Computed values

According to r²SCAN, LiBa2PtO6 (space group I4/mmm) has a D(E) averaged from about 0.4 eV below to about 0.4 eV above EF of 0.710 states/eV per atom.